Simulation summary

With PBEsol on HSE06 geometries, we obtain for Al on Hf's site next to N on O's site in HfO2 (Pca21) (charge -1, spin 1/2, on the O site with 3 Hf at a mean 2.10 Å, about C1 symmetry, nucleus: Hf with 6 O at 2.02 to 2.31 Å and 1 N at 2.22 Å, 2.22 Å from the atom with the most spin, mean of 2 alike) (remark: the electron may be partly the host's own) a spin-up minus spin-down electron count in the atom's Voronoi cell of -0.003 electrons. With DD-PBE0 on HSE06 geometries, we obtain for Nb on Sn's site next to a vacancy of Sn in rutile SnO2 (P42/mnm) (charge -2, spin 1/2, about C1 symmetry, nucleus: Sn with 6 O at 2.02 to 2.07 Å, 2.06 Å from the atom with the most spin) a spin-up minus spin-down electron count in the atom's Voronoi cell of -0.007 electrons. Calculations on an Al–Al defect pair (Al_Si–Al_Si) in zircon-type hafnium silicate (charge -1, spin 1/2, about Cs symmetry, nucleus: Hf with 8 O at 2.09 to 2.33 Å, 2.33 Å from the atom with the most spin) with HSE (remark: this charge is never the stable one) yield a spin-up minus spin-down electron count in the atom's Voronoi cell of -0.009 electrons, a p-orbital spin population in the atom's PAW sphere of -0.001 electrons and a d contribution to the site's PAW-sphere spin magnetisation of -0.009 electrons. With HSE, we obtain for Pd incorporated on the Si sublattice (Pd_Si) in zinc-blende Si0.5Ge0.5 (an ordered alloy, charge +1, spin 1/2, about C3v symmetry, nucleus: Si with 4 Ge at 2.39 to 2.41 Å, 6.19 Å from the atom with the most spin, mean of 3 alike) (remark: sensitive to the k-mesh) a spin-up minus spin-down electron count in the atom's Voronoi cell of 0.032 electrons, a spin-up minus spin-down s occupation in the atom's PAW sphere of 0.002 electrons, a p-orbital spin population in the atom's PAW sphere of 0.013 electrons and a d contribution to the site's PAW-sphere spin magnetisation of 0.001 electrons. With PBEsol on HSE06 geometries, we obtain for Cr incorporated on the Si sublattice (Cr_Si) in sinoite (disilicon dinitride oxide) (charge -1, spin 3/2, about C1 symmetry, nucleus: Cr with 1 O at 1.84 Å and 3 N at 1.91 to 1.92 Å, part of the defect and with the most spin) a spin-up minus spin-down electron count in the atom's Voronoi cell of 2.650 electrons. With r²SCAN on HSE06 geometries, we obtain for S on O's site in monoclinic ZrO2 (P21/c) (charge -1, spin 1/2, on the O site with 3 Zr at a mean 2.09 Å, about C1 symmetry, nucleus: Zr with 7 O at 2.07 to 2.28 Å, 3.17 Å from the atom with the most spin) a spin-up minus spin-down electron count in the atom's Voronoi cell of 0.164 electrons. Calculations on Cu incorporated on the La sublattice (Cu_La) in A-lanthanum oxide (charge +1, spin 1/2, about C1 symmetry, nucleus: La with 7 O at 2.29 to 2.70 Å, 2.68 Å from the atom with the most spin) with HSE (remark: a lower, rearranged state exists) yield a spin-up minus spin-down electron count in the atom's Voronoi cell of 0.012 electrons, a spin-up minus spin-down s occupation in the atom's PAW sphere of 0.001 electrons, a p-orbital spin population in the atom's PAW sphere of 0.010 electrons, a d contribution to the site's PAW-sphere spin magnetisation of -0.003 electrons and an atomic f spin population ρf (PAW sphere) of 0.003 electrons. With PBEsol on HSE06 geometries, we obtain for a vacancy–Si defect pair (V_Ga–Si_Ga) in zinc-blende gallium arsenide (charge -1, spin 1/2, about C1 symmetry, nucleus: Ga with 4 As at 2.46 to 2.49 Å, 5.87 Å from the atom with the most spin) a spin-up minus spin-down electron count in the atom's Voronoi cell of 0.025 electrons. Calculations on Li on Ga's site next to Zr on Ga's site in beta-Ga2O3 (C2/m) (charge +1, spin 1, on the Ga site with 4 O at a mean 1.84 Å and the Ga site with 6 O at a mean 2.00 Å, about C1 symmetry, nucleus: Ga with 4 O at 1.81 to 1.89 Å, 3.54 Å from the atom with the most spin) with DD-PBE0 on HSE06 geometries yield a spin-up minus spin-down electron count in the atom's Voronoi cell of -0.006 electrons. Calculations on a Na–C defect pair (Na_i–C_Si) in α-quartz silica (P3221, trigonal) (charge 0, spin 1/2, about C1 symmetry, nucleus: Si with 4 O at 1.60 to 1.65 Å, 2.65 Å from the atom with the most spin) with HSE yield a spin-up minus spin-down electron count in the atom's Voronoi cell of 0.004 electrons, a spin-up minus spin-down s occupation in the atom's PAW sphere of 0.002 electrons, a p-orbital spin population in the atom's PAW sphere of 0.003 electrons and a d contribution to the site's PAW-sphere spin magnetisation of 0.001 electrons. With DD-PBE0 on HSE06 geometries, we obtain for S on N's site next to Ti on Al's site in wurtzite AlN (P63mc) (charge +1, spin 1/2, about Cs symmetry, nucleus: Al with 4 N at 1.86 to 1.94 Å, 2.76 Å from the atom with the most spin, mean of 2 alike) a spin-up minus spin-down electron count in the atom's Voronoi cell of 0.009 electrons. Calculations on a vacancy–Ga defect pair (V_O–Ga_Al) in theta-alumina (charge -1, spin 1/2, on the Al site with 4 O at a mean 1.77 Å and the O site with 3 Al at a mean 1.79 Å, about C1 symmetry, nucleus: Al with 5 O at 1.89 to 2.05 Å, with the most spin) with DD-PBE0 on HSE06 geometries yield a spin-up minus spin-down electron count in the atom's Voronoi cell of 0.284 electrons.